First-principles data

compound & system & theory & remark & result \\
\hline
Si–Si acid hydrolysis of SiF3-SiH3 (silicon cluster model, aqueous, with H3O⁺) & 3 further explicit waters, etchant at 1 mol/L, associative path & PBE0-D3(BJ)/SMD//B3LYP-D4 & this method missed its lab check; the change with temperature is unreliable; probably too high, as the hydronium must stay beside the bond & log10 of the Eyring rate per bond in s⁻¹ (80 °C, 1 mol/L of etchant) -13.7; log10 of the Eyring rate per bond in s⁻¹ (160 °C, 1 mol/L of etchant) -10.7 \\
OH⁻ cleavage of Si-C in SiF3-CH2F(aq), a cluster model of a low-κ film as made or after plasma & 3 further explicit waters, etchant at 1 mol/L, associative path & r2SCAN-D4/SMD//B3LYP-D4 & this method missed its lab check; the change with temperature is unreliable & log10 of the Eyring rate per bond in s⁻¹ (80 °C, 1 mol/L of etchant) -5.6 \\
aqueous H3PO4 etching step breaking the Ti-N bond of Ti(NH2)3-NHTi(NH2)3 (cluster model of nitrogen-rich titanium nitride) & 3 further explicit waters, etchant at 1 mol/L, a path on which the metal first binds the new group & ωB97M-V/C-PCM//B3LYP-D4 & this method missed its lab check; the change with temperature is unreliable; the metal has fewer neighbors than in many solids, so may react far more easily than its film; the metal may hold too few waters; ωB97M-V's barriers on metals are below measured ones; forms with a further bridge, which can be much lower, were left out & log10 of the Eyring rate per bond in s⁻¹ (80 °C, 1 mol/L of etchant) 5.7; log10 of the Eyring rate per bond in s⁻¹ (160 °C, 1 mol/L of etchant) 7.1 \\
aqueous Si-N bond-breaking etch reaction between two HF molecules and the Si(NH2)F2-NHSiH3 cluster model of SiN_x & 3 further explicit waters, etchant at 1 mol/L, its parts already together, associative path & PBE0-D3(BJ)/SMD//B3LYP-D4 & this method missed its lab check; the change with temperature is unreliable; probably overstates the barrier, as another protonated group would leave first; rough, as its top isn't a saddle; ωB97M-V's Si-N barriers are far below those from measured etch rates & log10 of the Eyring rate per bond in s⁻¹ (80 °C, 1 mol/L of preassociated etchant) 5.9 \\